DFT results

crystal & space group & system & method & remark & result \\
\hline
ZnInGaO₄ & R3m, no. 160 & Mn substituting for Zn (Mn_Zn), best-case growth conditions for incorporation, μ_Mn = -0.93 eV and μ_Zn = -0.21 eV with the elemental standard states as zero & r2SCAN with HSE06 band edges & not checked against measurements & formation energy with Fermi level at valence band top (charge +2) -3.68 eV; formation energy with Fermi level at valence band top (charge +1) -2.45 eV; formation energy with Fermi level at valence band top (charge 0) 0.08 eV; formation energy with Fermi level in mid gap -0.94 eV \\
clean ruthenium (0001) surface & - & reaction HfCl4 → HfCl3* + Cl* at a full inhibitor layer of HCOOH (bound by HCOOH → CHO2* + ½ H2; 7.6 per nm²), less one molecule per cell,, 1.57 nm² supercell, gas pressure 10 Pa & transition-state theory on optB88-vdW//r2SCAN+rVV10 & not checked against measurements; a lower path may exist; from a constrained structure, not a true saddle; the inhibitors move aside, over an unknown barrier; the product can fall back, so it assumes a further step that takes 1 s; the top may be a constrained point on the way into the layer; with estimated vibrations & log10 of the net rate per site in s⁻¹, ignoring competing reactions (150 °C) -14.3; log10 of the net rate per site in s⁻¹, ignoring competing reactions (250 °C) -11.6; log10 of the net rate per site in s⁻¹, ignoring competing reactions (350 °C) -9.8 \\
α-cristobalite SiO₂(101) with 4.9 ≡Si-OH per nm² (one OH per surface Si bearing it) & - & etch step (*NH)3SiF + H(g) → (*NH)2SiHF + *NH• (H• breaking the Si-N back bond, from the Si side; NH in place of three of the site's O neighbours), 1.63 nm² supercell & HSE06-D3(BJ)//r2SCAN+rVV10 & not checked against measurements & adsorption energy before reaction (negative if bound) -0.04 eV; reaction energy (from the separated reactants to the product, at the best site found) 1.24 eV \\
hydroxylated monoclinic-phase HfO₂ (-111), OH site density 2.3 per nm² terminal plus 2.3 per nm² bridging & - & reaction O-MoCl4* + H2O → O-MoCl3(OH)* + HCl (co-reactant's ligand exchange; following O-H* + MoCl5 → O-MoCl4* + HCl; the grafted Mo is bonded to two O of the surface), 1.31 nm² supercell & r2SCAN+rVV10 & - & H-Cl distance at the transition state (a bond that the reaction forms) 1.85 Å; Mo-O distance at the transition state (a bond that the reaction forms) 2.12 Å; O-H distance at the transition state (a bond that the reaction breaks) 1.04 Å; Mo-Cl distance at the transition state (a bond that the reaction breaks) 3.18 Å; lower bound on the transition state's imaginary frequency 102 cm-1 \\
4H-SiC & - & N-O pair (Nᵢ–Oᵢ), 4H polytype, charge +2, spin 1/2, about Cs symmetry, nucleus: N with 2 C at 1.39 to 1.43 Å and 1 Si at 1.68 Å, part of the defect and with the most spin & r2SCAN on HSE06 geometries & - & quadrupole coupling eQVzz/h of ¹⁴N 2.88 MHz; net spin on the atom (in its Voronoi cell) 0.316 electrons \\
anatase TiO2 with 2 La for Ti and 2 F for O in 8 formula units & - & lowest arrangement found, stress-free, space group P-1, the ideal anatase cell's axes a ≤ b, single domain at 0 K and fixed strain & r2SCAN+rVV10 with PBEsol's Born charges and ε∞ & this method missed its lab check; the anatase cell is partly reconstructed & permittivity between fields of ±1 MV/cm (along b) 57.2; polarization induced by 1 MV/cm (along b) 4.98 μC/cm²; energy density stored at 1 MV/cm (along b) 2.45 J/cm³ \\
MoOCl2 adsorbed on Mo(110) & - & - & optB88-vdW//rev-vdW-DF2 & the same calculation in rev-vdW-DF2 missed its lab check on binding energies; some starts fell apart, so it may be short-lived & harmonic free energy of adsorption at 10 Pa (200 °C) -3.56 eV; harmonic free energy of adsorption at 10 Pa (300 °C) -3.27 eV; harmonic free energy of adsorption at 10 Pa (400 °C) -2.98 eV \\
bare Si(001)-(2×1) surface with rebonded SB steps & - & reaction SiH2Cl2(g) → SiHCl2* + H* (dissociative adsorption) at two neighbouring rebonded atoms at a step's foot (bare Si and bare Si), 4.73 nm² supercell & r2SCAN+rVV10 & not checked against measurements; a structure isn't fully relaxed; the steps were kept buckled, though a level form with spins is lower in some methods & reaction energy (from the separated reactants to the product) -2.55 eV \\
AlH3(N(CH3)3) adsorbed on W(110) & - & - & RPBE//rev-vdW-DF2 & the same calculation in rev-vdW-DF2 missed its lab check on binding energies & harmonic free energy of adsorption at 10 Pa (200 °C) -1.55 eV; harmonic free energy of adsorption at 10 Pa (300 °C) -1.28 eV; harmonic free energy of adsorption at 10 Pa (400 °C) -1.01 eV \\
monoclinic ZrO₂(-111) hydroxylated to 4.5 bridged OH groups/nm² & - & surface Zr atom (bonded to 6 O, and to F of the adsorbate; 1.6 Å below the adsorbate-free surface's top heavy atom) beside reacted CF3COOH (split into C2F3O2 (on Zr) and H (on O)), at a coverage of 0.75/nm² & r2SCAN+rVV10 & other products may be lower & shortest bond length Zr-O 1.99 Å; longest bond length Zr-O 2.30 Å; bond length Zr-F (to the adsorbate) 2.59 Å \\
gas-phase reaction SnPhCl3 → SnCl3 + Ph & - & - & r2SCAN-D4//PBE0-D3(BJ) & not checked against measurements & bond dissociation enthalpy at 298 K 285.6 kJ/mol \\
gas-phase reaction Sb(iBu)3 → Sb(iBu)2 + iBu & - & - & a collision-limit estimate on ωB97M-V//PBE0-D3(BJ) & not checked against measurements & log10 of an upper bound on the high-pressure rate constant in s⁻¹ (200 °C) -5.6; log10 of an upper bound on the high-pressure rate constant in s⁻¹ (300 °C) -0.9; log10 of an upper bound on the high-pressure rate constant in s⁻¹ (400 °C) 2.3 \\
a-Al₂O₃ slab with 7.2 surface OH per nm² & - & reaction C6H6N* + H2O → aniline + OH* at a full inhibitor layer of aniline (bound by aniline + OH* → C6H6N* + H2O; 4.5 per nm²), 1.11 nm² supercell, gas pressure 10 Pa & transition-state theory on rev-vdW-DF2//r2SCAN+rVV10 & r2SCAN+rVV10 missed its lab check on layers' densities and losses; a higher saddle may lie on the way; one patch of a glass that a learned potential made; the loss may only thin the layer; the slab has a lower form & log10 of the net rate per site in s⁻¹, ignoring competing reactions (150 °C) -3.4; log10 of the net rate per site in s⁻¹, ignoring competing reactions (250 °C) -2.7; log10 of the net rate per site in s⁻¹, ignoring competing reactions (350 °C) -2.1; log10 of the net rate per site in s⁻¹, ignoring competing reactions (450 °C) -1.7 \\
a shorted capacitor of tetragonal (P4mm) KNbO3 (001) between Rh(001) electrodes & - & 17 cation planes thick, ending in KO, fcc Rh strained to fit the film, abrupt single-domain model & PBEsol on r2SCAN+rVV10 geometries & the same calculation in r2SCAN+rVV10 missed its lab check; a band edge is near the Fermi level in r2SCAN+rVV10, so carriers may spill into the film; includes any change in the interface's bonding & change in the electron barrier on polarization switching (pointing away from the electrode minus toward it) 0.56 eV \\